We ran DFT (PBE) on the (100) surface of Pb2Be2MgS5 in C2/m (12.9 Å film) and found that its mean nearest-neighbour distance is 2.291 Å, its distance between the top and bottom atomic planes of the slab is 11.18 Å and its shortest interatomic distance d$_{min}$ is 1.982 Å.